Calculated properties

## TaFe2 in P63/mmc
vdW-DF3-opt2 results
spin moment at the Ta site: 0.08 Bohr magnetons
spin moment at the Fe site: 0.96 Bohr magnetons

## tantalum(III) chloride (TaCl3) in No. 12
RPBE results
spin moment at the Ta site: 0.00 Bohr magnetons

## TaMn2 in No. 194
revPBE+D3 results
spin moment at the Ta site: 0.02 Bohr magnetons
spin moment at the Mn site: 0.91 Bohr magnetons

## C15 Laves phase TaV2
optB86b-vdW results
spin moment at the Ta site: 0.00 Bohr magnetons
spin moment at the V site: 0.00 Bohr magnetons